Calculated properties

When a (001) slab of CdIn₂ (C2/m) (film thickness 22.8 Å) is calculated with PBEsol, the surface energy per unit area is 0.41 J/m2.
When Al₂GaLuO₆ (R3) is calculated with LDA, the effective mass of electrons is 0.38 m_0.
When Al₅N₆Y (C2/m) is calculated with PBE, the a is 13.08 angstrom, the length of lattice vector b is 3.012 angstrom, the lattice constant c is 6.048 angstrom, the mass per unit volume is 4.411 g/cm3, the average nearest-neighbour interatomic distance is 2.011 angstrom and the average distance from Y to its 6 nearest neighbors is 2.266 angstrom.
When a 2D slab of Ga₂SeTe (P3̄m1) (3-layer stack) is calculated with PET-OMAD-S+D3(BJ) (machine-learned potential), the cleavage energy Ecl is 0.50 J/m2.
We ran PBE+D3(BJ) on a (110) slab of N₂OSi₂ (Cmc2₁) (film thickness 18.9 Å) (remark: doubtful: it includes the strain energy of another functional's geometry) and found that its surface energy per unit area is 2.04 J/m2.
When the (100) surface of TaNb3S8 (Cmmm) (4.2 Å film) is calculated with PET-MAD-S 1.6 (machine-learned potential), the surface energy per unit area is 0.82 J/m2.
We ran optB88-vdW on a neutral Ta vacancy defect in HfSe₄Ta (P3̄m1) (24-atom host supercell) and found that its N(E) within ~0.4 eV of EF is 0.343 states/eV per atom.
We ran PBEsol on a neutral Sb vacancy defect (5-fold site) in Cu₂Sb₂Sr (P4/nmm) (30-atom simulation cell, with respect to the elemental phases) and found that its ΔEf is 2.69 eV.